* bare Cu(100), inhibitor layer of (dimethylamino)trimethylsilane (bound by SiMe3(NMe2) → SiC5H14N* + ½ H2), 1.01 nm² cell: optB88-vdW//r2SCAN+rVV10 (remark: r2SCAN+rVV10 missed its lab check on layers' densities and losses; the full layer is unfavourable at 200 °C and 100 Pa) saturation packing density, limited by available sites or by a loss of over 0.5 eV in energy gain relative to the first molecule 2.0 molecules per nm²
* Mo(110)-(2×1)-O (θ = 1/2, 3-fold hollow sites), surface Mo atom (bonded to O and 10 Mo, and to O of the adsorbate; 1.1 Å below the adsorbate-free surface's top heavy atom; one of 3 alike) beside reacted RuO4 (split into O3Ru (on Mo) and O (on Mo)), adsorption density 0.89 nm⁻²: RPBE ΔSCF on r2SCAN+rVV10 geometries (remark: its lab check passed, but had no case like this; other products may be lower) molybdenum 3d5/2 electron binding energy below the Fermi level after calibration against a single experimental peak 228.19 eV, Mo 3d5/2 core-level shift with respect to the substrate line 0.29 eV
* rutile TiO$_{2}$ with 1 Ti replaced by Si in a supercell of 8 formula units, (101) film coherently strained to RuO$_{2}$, space group P$\bar{1}$, ideal rutile axes, single domain, T = 0 K, constant strain: LDA (remark: the same calculation in r2SCAN+rVV10 missed its lab check; undoped rutile TiO2 comes out much too soft) relative permittivity normal to the film between −1 and +1 MV/cm 105, field-induced polarization perpendicular to the film at 1 MV/cm 9.23 μC cm⁻², out-of-plane energy storage density at 1 MV/cm 4.51 J/cm³
* atomic H on the Rh(100) surface, 1.7 H atoms/nm², most stable site: rev-vdW-DF2 frequency ν of the softest of the three localized H modes with the host held fixed 289 1/cm, frequency ν of the second stiffest of the three localized H modes with the host held fixed 980 1/cm, frequency ν of the stiffest of the three localized H modes with the host held fixed 1291 1/cm
* ordered Ga$_{0.125}$Al$_{0.875}$N [Cm], Fe interstitial, ordered alloy: r2SCAN with HSE06 band edges (remark: a lower state may be missing; such peaks were too low in GaN) photoluminescence peak energy for radiative recombination of a valence-band hole with the defect in charge state 0 2.46 eV
* bare (0001)-oriented ruthenium surface, C atom (bonded to 2 H and 2 C; 3.4 Å above the adsorbate-free surface's top heavy atom) of intact adsorbed HexSH, adsorption density 0.99 nm⁻²: r2SCAN on r2SCAN+rVV10 geometries (remark: at best metastable, as a reacted form is lower) ground-state Bader charge of C 0.08 e, QTAIM charge of C in the presence of the core hole, including the hole's charge -1.05 e, number of electrons gained by the adsorbate on core-hole formation from Bader analysis, which overestimates the charge transfer 0.49
* helium–germanium neutral-atom pair in isolation, most stable electronic state found, E = 0 for the dissociated atoms: scalar-relativistic r2SCAN (remark: not checked against measurements) V(r = 0.7 Å) 54.11 eV, V(r = 0.8 Å) 32.82 eV, V(r = 0.9 Å) 20.10 eV, V(r = 1 Å) 12.49 eV, V(r = 1.1 Å) 7.880 eV, V(r = 1.2 Å) 5.060 eV
* otherwise H-covered Si(110), reaction Si4H10(g) → Si2H5* + Si2H5* (dissociative adsorption) at two bonded surface atoms (bare Si and bare Si), 1.25 nm² cell: HSE06-D3(BJ)//r2SCAN+rVV10 with a CCSD(T) cluster correction (remark: not checked against measurements) adsorption energy of the reactant before it reacts (negative values mean binding) -0.80 eV, E(product) − E(separated reactants) -2.80 eV
* hydroxyl-terminated monoclinic ZrO$_{2}$($\bar{1}$11) with 2.3 terminal and 2.3 bridged OH per nm² plus 2.3 coadsorbed H$_{2}$O per nm², band of the O-H stretch of OH bonded to Zr (3 modes per cell), A$_{cell}$ = 1.3 nm²: rev-vdW-DF2 average interatomic distance in the bonds that stretch 0.973 Å
* hydroxylated monoclinic HfO2(-111), with 2.3 terminal OH and 2.3 bridging OH per nm², Cl atom (in Cl5Si2; bonded to Si; Cl-Si 2.17 Å) of reacted Si2Cl6 (split into Cl5Si2 (on Hf and O) and Cl (on Hf)), coverage 0.76 per nm²: PBEsol ΔSCF on r2SCAN+rVV10 geometries (remark: its lab check passed, but had no case like this; other products may be lower) Cl 2p3/2 binding energy (referenced to the vacuum level of the adsorbate-free surface, calibrated to one measured line) 203.37 eV
* CaIn [Pm$\bar{3}$m], r2SCAN-optimized geometry: LAK (remark: the lattice has imaginary phonons at 295 K in one or more functionals) ⟨v$_{F}$⟩ 10.5 ×10⁵ m/s
* production of OAc⁻ plus Ir(OAc) by dissociative attachment of a free electron to vapor-phase Ir(OAc)$_{2}$: PBE0-D3(BJ)//ωB97X-D3(BJ) (remark: not checked against measurements; a ground state's spin is unsure) thermodynamic threshold energy at 0 K 1.95 eV